Calculated properties

Q: What does r2SCAN+rVV10 give for ruthenia (RuO₂) (space group Pa3̄) (remark: in its own antiferromagnetic order)?
A: The total magnetic moment per atom is 0.00 μB/atom.

Task: estimate the BEEF-vdW result for szomolnokite (FeSO₄·H₂O) (space group C2/c) (remark: in its own antiferromagnetic order).
Answer: total magnetic moment per atom 0.00 μB/atom